Simulation summary

r2SCAN+U+rVV10 gives monoclinic CoSbO6P (P21/c) a D_calc of 4.98 g/cm3 and a formation energy with respect to competing phases of 49 meV atom⁻¹. r2SCAN predicts that the (311) surface of TlAgCd6O8 (Fm-3m) has a surface energy of 1.00 J m⁻².